- (001) orthorhombic BaS5Sn2 surface in Pccn, top layer Ba, then 3 S, from the bulk band edges: r2SCAN+rVV10 electron affinity 3.57 eV
- wurtzite AlN in P63mc, Y on Al's site next to interstitial N: HSE binding energy (positive if they attract) (Fermi level at the valence band's top) 0.20 eV, binding energy (positive if they attract) (Fermi level at mid-gap) 0.55 eV, binding energy (positive if they attract) (Fermi level at the conduction band's bottom) 0.92 eV, binding energy (positive if they attract) (between neutral defects) 0.45 eV
- BaAl2O4 in P6322, (10-10) surface, ending in Al2O over 2 O, from the bulk band edges: HSE electron affinity 2.11 eV
- rhombohedral AlCuP2Se6 in R3, Br on the Se site (Br(Se)), 9b (0.01, 0.35, 0.15): r2SCAN+rVV10 with HSE06 band edges transition level above valence band (+1/0) 1.08 eV, transition level below conduction band (+1/0) 1.18 eV, transition level above valence band (0/-1) 1.14 eV, transition level below conduction band (0/-1) 1.12 eV
- (001) tetragonal Fe2LuSi2 surface in I4/mmm, top layer a half-occupied layer of Lu, then Si: r²SCAN work function 2.89 eV
- Ta0.476V1.524C in P-3m1, random alloy: r²SCAN mean nearest neighbour distances (Ta–C) 2.14 Å, mean nearest neighbour distances (V–C) 2.04 Å
- (010) orthorhombic B10NiTh2 surface in Pbam, top layer B, then Ni and, on the other side, top layer 2 B, then Th: r²SCAN mean surface energy 2.50 J/m², mean tensile surface stress averaged over directions 1.1 N/m
- rhombohedral BiScTe3 in R3m, native Te interstitial (Te(i)): r2SCAN+rVV10 with HSE06 band edges (remark: further charges may be stable) transition level above valence band (+2/+1) 0.14 eV, transition level below conduction band (+2/+1) 1.15 eV, transition level above valence band (+1/0) 0.32 eV, transition level below conduction band (+1/0) 0.97 eV, transition level above valence band (0/-2) 0.61 eV, transition level below conduction band (0/-2) 0.67 eV
- YMg5Rh6 in Cmmm, (010) surface, ending in Mg2Rh2 over Mg2Rh2: r²SCAN work function 4.28 eV
- (101) tetragonal As4Cd2GeSn surface in I-4, top layer As, then Sn: r2SCAN+rVV10 work function 5.08 eV
- tetragonal magnesium fluoride in I4_1/amd, V(F) migration, ion charge: -1, path: the easiest: HSE06 on a learned potential's paths migration barrier 0.15 eV
- monoclinic Pt2S6Ti in C2/m: r2SCAN+rVV10 exfoliation energy 19.6 meV/Å², exfoliation energy 67 meV/atom, exfoliation energy from a better stacking 20.7 meV/Å²
- (100) tetragonal zinc cyanamide surface in I-42d, top layer Zn, then CN2, from the bulk band edges: HSE ionization potential 6.77 eV
- Ba3Rh(CN)3 in P63/m, (10-10) surface, ending in N over Ba: r²SCAN outer atoms move out from slab middle (N) -0.10 Å
- triclinic scandium(III) sulfide in P-1, Sc vacancy (V(Sc)), Wyckoff position 2i (0.33, 0.75, 0.75): HSE transition level above valence band (-1/-3) 0.74 eV, transition level below conduction band (-1/-3) 1.49 eV
- Sc4SeS5 in C2/m, N on Se's site, in the growth that favours it most: r2SCAN with HSE06 band edges (remark: further charges may be stable) formation energy with Fermi level in mid gap 2.12 eV
- Bi2NiCoO6 in P21/c: r²SCAN site moments (Ni) 1.52 μB, site moments (Co) -0.13 μB
- (101) tetragonal Ca2Cu6P5 surface in I4/mmm, top layer Cu, then P, P, Cu and Ca: r²SCAN outer atoms move out from slab middle (Cu) -0.29 Å
- Ca5ZnO6 in C2/m, La on Ca's site, site 4h at 0 0.17 0.5, in the growth that favours it most: r2SCAN with HSE06 band edges formation energy with Fermi level at valence band top (charge +1) -2.48 eV, formation energy with Fermi level at valence band top (charge -1) 7.10 eV
- (20-1) monoclinic Ag3P11 surface in Cm, top layer Ag, then P, from the bulk band edges: r²SCAN ionization potential 5.00 eV
- (110) monoclinic AgO8W2Y surface in C2/m, top layer O, then O and YAgO2: r²SCAN surface energy 0.56 J/m²
- (110) tetragonal MoN2Ti surface in P4/mmm, top layer MoN2Ti, then MoN2Ti: r²SCAN outer atoms move out from slab middle (Mo) -0.16 Å, outer atoms move out from slab middle (Ti) -0.12 Å
- (010) orthorhombic GaSr2Te5Y surface in Cmc2_1, top layer a half-occupied layer of Te, then Te: r2SCAN+rVV10 filled surface states above valence top 0.73 eV, tensile surface stress averaged over directions -0.2 N/m
- Zn2Sn2AsP3 in C2, Nd on Zn's site: r2SCAN with HSE06 band edges (remark: 4f levels left out) transition level above valence band (+1/0) 1.39 eV, transition level below conduction band (+1/0) 0.01 eV